Simulation summary

| Formula | System | Theory | Remark | Result |
|---|---|---|---|---|
| clean Si(001)-2×1 | band of the bend of GeH bonded to three Si (2 modes per cell) at the reacting site after the step AsH3(g) → AsH2* + H* (at the two atoms of one dimer (bare Si and bare Ge)), 2.4 nm² cell | r2SCAN+rVV10 | the product may have lower forms | harmonic wavenumber of the lowest mode in the band 563 cm⁻¹; harmonic wave number of the uppermost mode in the band 572 cm⁻¹ |
| bare CoSi2(111), ending in a Si-Co-Si trilayer | surface Si atom (bonded to 3 Co and 3 Si, and to Cl of the adsorbate; level with the adsorbate-free surface's top heavy atom) beside reacted Si2Cl6 (split into Cl5Si2 (on Co) and Cl (on Co and Si)), coverage 0.91 per nm² | r2SCAN on r2SCAN+rVV10 geometries | other products may be lower | ground-state Bader charge of Si 0.98 e; final-state Bader charge of Si, including the core-hole charge 0.03 e |
| clean alpha-Al2O3 (0001) | ordered monolayer of the phosphonic acid C11H25O4P (R-PO(OH)2 → RPO3H* + H*, R = 11-hydroxyundecyl, H* on a surface anion), 3.41 molecules per square nanometre, with 2 in the computational cell | rev-vdW-DF2 | this kind of calculation missed its lab check; such changes were mostly too negative; protons moved, so the layer isn't quite the equation's product; includes a rearrangement of the surface | work function change upon coating (vacuum level shift, no band bending) 0.33 eV |
| a-InGaZnO4 (cooling rate 270 K/ps) | O atom (bonded to 2 In and 1 Ga; 3.90 Å from the defect) at an O vacancy holding one H (charge +1; as H on metal; the missing O was bonded to 1 In and 2 Zn; nearest metals Zn at 1.8 Å, In at 2.2 Å, Zn at 2.3 Å, In at 2.8 Å and Ga at 3.1 Å) | r2SCAN meta-GGA | not checked against measurements; a learned potential made the glass; includes a lasting rearrangement of the glass; without the cell's charged background, about 0.2 eV higher per unit of positive charge; with the core hole its sign may differ | ΔEB(O 1s, initial state) with respect to the pristine-film O average 0.05 eV; initial-state oxygen 1s core-electron binding energy minus that of the same atom without the defect 0.02 eV |